Computed values

amorphous Al₂O₃ surface with F at an areal density of 7.2 atoms/nm², Ga atom (bonded to 3 C, and to O of the surface) of intact adsorbed GaEt3, coverage 0.90 per nm²
functional: r²SCAN+rVV10
remark: one small patch, and a learned potential made the glass; the surface is metastable, as it has a lower form; a bond of the surface opens
shortest Ga–C bond length: 1.95 angstrom
max. Ga-C bond distance: 2.27 angstrom
adsorbate–surface Ga–O bond length: 2.16 angstrom
height above the topmost non-hydrogen atom of the adsorbate-free surface: 0.1 angstrom